First-principles data

[r2SCAN+rVV10] InPF6 [R-3]: density = 3.92 g/cm³, energy above competing phases = 35 meV/atom, cohesive energy = 4.07 eV/atom
[r2SCAN+U] potassium gadolinium copper oxide (KGdCuO3) [C2/m]: density = 5.92 g/cm³, energy above competing phases = -16 meV/atom
[r2SCAN+rVV10] Mg2GaSbN4 [Pmn21]: density = 4.82 g/cm³, energy above competing phases = 22 meV/atom, cohesive energy = 4.19 eV/atom
[r2SCAN+U] perovskite TbGaO3: density = 8.33 g/cm³, energy above competing phases = 24 meV/atom
[r2SCAN+rVV10] Dy2GaSn [P21/m]: density = 8.50 g/cm³, energy above competing phases = 7 meV/atom, states at Fermi level = 0.64 per eV per atom
[r²SCAN] intermetallic Nb3Pd [Pm-3n]: density = 9.23 g/cm³, energy above competing phases = 25 meV/atom, cohesive energy = 6.01 eV/atom, states at Fermi level = 1.04 per eV per atom
[r2SCAN+rVV10] calcium tin oxide (CaSn2O3) [Pnma]: density = 5.03 g/cm³, energy above competing phases = 114 meV/atom, cohesive energy = 4.98 eV/atom
[r²SCAN] sodium niobium oxide (Na5NbO5) [C2/c]: density = 3.13 g/cm³, energy above competing phases = -3 meV/atom, cohesive energy = 4.51 eV/atom
[r²SCAN] B2 RuGa [Pm-3m]: density = 10.52 g/cm³, energy above competing phases = 5 meV/atom, cohesive energy = 4.89 eV/atom, states at Fermi level = 0.88 per eV per atom
[r²SCAN] VSCl [C2/m]: density = 3.10 g/cm³, energy above competing phases = -6 meV/atom, cohesive energy = 4.40 eV/atom
[r²SCAN] HfS2 [P-3m1]: density = 5.70 g/cm³, energy above competing phases = -96 meV/atom, cohesive energy = 5.89 eV/atom [experimental value: density 6 g/cm³ (hexagonal)]
[r²SCAN] nickel palladium silicide (Ni2PdSi) [P4/mmm]: density = 8.94 g/cm³, energy above competing phases = 144 meV/atom, cohesive energy = 4.87 eV/atom, states at Fermi level = 0.46 per eV per atom
[r2SCAN+rVV10] magnesium zinc tin oxide (MgZnSnO4) [P4122]: density = 5.69 g/cm³, energy above competing phases = -19 meV/atom, cohesive energy = 4.82 eV/atom
[r²SCAN] BaIn2Pb6 [Immm]: density = 9.17 g/cm³, cohesive energy = 2.80 eV/atom, states at Fermi level = 0.432 per eV per atom
[r²SCAN] K2WO4 (dipotassium tungstate) [C2/m]: density = 4.24 g/cm³, energy above competing phases = -105 meV/atom, cohesive energy = 5.38 eV/atom [experimental value: density 4.208 g/cm³ (monoclinic)]
[HSE06] Ta3O2 [Aem2]: density = 13.46 g/cm³, energy above competing phases = 68 meV/atom
[r²SCAN] terbium gallium oxide (Tb3GaO6) [Cmc21]: density = 7.95 g/cm³, energy above competing phases = -6 meV/atom
[r2SCAN+rVV10] pyroxene-type BiGaO3: density = 7.91 g/cm³, energy above competing phases = 16 meV/atom, cohesive energy = 4.53 eV/atom
[r2SCAN+D4] SiSe (silicon monoselenide) [R3m]: density = 4.19 g/cm³, states at Fermi level = 0.059 per eV per atom
[r²SCAN] actinium hafnium nitride (AcHf2N3) [P-3m1]: density = 12.35 g/cm³, energy above competing phases = 28 meV/atom, cohesive energy = 6.79 eV/atom, states at Fermi level = 0.21 per eV per atom
[r2SCAN+rVV10] intermetallic La3NiGa10 [Pmmm]: density = 6.91 g/cm³, energy above competing phases = 2 meV/atom, cohesive energy = 4.09 eV/atom, states at Fermi level = 0.29 per eV per atom
[r²SCAN] Sc2FeC2 [C2/m]: density = 4.21 g/cm³, energy above competing phases = 34 meV/atom, cohesive energy = 6.04 eV/atom, states at Fermi level = 0.35 per eV per atom
[r²SCAN] lithium bismuth sulfide (Li3BiS3) [R-3]: density = 3.78 g/cm³, energy above competing phases = 31 meV/atom, cohesive energy = 3.37 eV/atom
[r²SCAN] NaPd3Si2 [Imm2]: density = 6.76 g/cm³, energy above competing phases = -68 meV/atom, cohesive energy = 4.42 eV/atom, states at Fermi level = 0.20 per eV per atom [experimental value: density 6.68 g/cm³ (orthorhombic, directly measured, not X-ray density)]
[r²SCAN] NaGeTe2 [P-1]: density = 4.36 g/cm³, energy above competing phases = -16 meV/atom, cohesive energy = 2.90 eV/atom
[r²SCAN] intermetallic Sm2Cr2Fe15 [R-3m]: density = 7.79 g/cm³, energy above competing phases = 106 meV/atom, states at Fermi level = 0.61 per eV per atom
[r²SCAN] Be2SnSiP4 [I-4]: density = 3.28 g/cm³, energy above competing phases = 18 meV/atom, cohesive energy = 3.99 eV/atom
[r2SCAN+U] Sr2NiWO6 [I4/m]: density = 6.94 g/cm³, energy above competing phases = -33 meV/atom [experimental value: Sr2NiWO6 (tetragonal double perovskite, I4/m): density 6.97 g/cm³ (powder, nanostructure, 292 K, X-ray density, nanocrystalline, 49 nm crystallites, XRD Rietveld refinement)]
[r²SCAN] intermetallic Mg2RuSn [P63/mmc]: density = 5.77 g/cm³, energy above competing phases = 32 meV/atom, cohesive energy = 3.42 eV/atom, states at Fermi level = 0.53 per eV per atom
[r²SCAN] Hf3C2O [C2/m]: density = 12.96 g/cm³, energy above competing phases = 36 meV/atom, cohesive energy = 7.87 eV/atom, states at Fermi level = 0.23 per eV per atom
[r2SCAN+U+rVV10] scandium chromium bromide (ScCrBr6) [P-31c]: density = 4.20 g/cm³, energy above competing phases = 12 meV/atom
[r2SCAN+rVV10] silver lead chloride (Ag3Pb2Cl7) [Cm]: density = 5.70 g/cm³, energy above competing phases = 11 meV/atom, cohesive energy = 3.13 eV/atom